ωB97M-V/SMD//B3LYP-D4 predicts that the third transition state in the aqueous oxidation of the In-P bond of In(OH)2(H2O)-PH2 (a cluster model of InP) by H2O2 with H3O⁺ (3 further explicit waters, etchant at 1 mol/L, its parts already together, multistep oxidation; at this point: In-O forms and In-P breaks) has a Wiberg bond index (WBI) for the In-P bond to the departing group of 0.28, an IAO-derived charge of the indium center of 1.50 e, an IAO atomic charge on the departing P atom of 0.63 e and an In-O Wiberg bond order (forming bond) of 0.20.